Within DFT (r2SCAN), interstitial B at the perfect screw dislocation in cubic silicon (Fd-3m) (Burgers vector 1/2⟨110⟩, line along ⟨110⟩, core structure: glide set, reconstructed with a double period, one defect per 15.4 Å of line) is found to have a B nearest-neighbour distance at the dislocation core (q = -1) of 1.97 Å, a Löwdin charge on B at the dislocation core in charge state -1 of -0.86 e, a distance r from the core center, most stable site, charge state -1 of 1.1 Å and an excess Voronoi volume of its most stable site in the clean dislocation core, for charge state -1 of 3.2 %.
B on C's site at the C core of the Frank partial of vacancy type in SiC (P63mc) (4H polytype, Burgers vector 1/4[0001], line along ⟨11-20⟩, fault plane (0001), lowest core structure found, one defect per 12.3 Å of line) was studied in DFT (r2SCAN), where its nearest-neighbor distance of B in bulk, q = -1 equals 1.91 Å and its q_Löwdin(B), bulk, defect charge -1 equals -1.15 e.
Within DFT-PBEsol, interstitial B at the 1/2⟨111⟩ screw dislocation in cubic molybdenum (Im-3m) (dislocation with b = 1/2⟨111⟩ lying along ⟨111⟩, defect–image distance 8.1 Å along the line) is found to have a dNN(B) in the bulk of 1.98 Å and a net charge on the boron atom from Löwdin population analysis, in the bulk of -0.86 e.
B on Ge's site at the perfect screw dislocation in cubic germanium (Fd-3m) (Burgers vector 1/2⟨110⟩, line along ⟨110⟩, core structure: glide set, reconstructed with a double period, one defect per 16.1 Å of line) was studied in DFT (r2SCAN), where its nearest-neighbor distance of B in bulk, q = -1 equals 2.15 Å and its q_Löwdin(B), bulk, defect charge -1 equals -0.58 e.
Within DFT (r2SCAN), B on Ga's site at the threading mixed (a+c) dislocation in hexagonal gallium nitride (P6_3mc) (1/3⟨11-23⟩ dislocation on (1-100), line parallel to [0001], energetically preferred core among those found, defect–defect distance along the line 10.4 Å) is found to have a B nearest-neighbour distance at the dislocation core (q = 0) of 1.44 Å, a Löwdin charge on B at the dislocation core in charge state 0 of 0.39 e, a distance r from the core center, most stable site, charge state 0 of 4.9 Å and an excess Voronoi volume of its most stable site in the clean dislocation core, for charge state 0 of 8.5 %.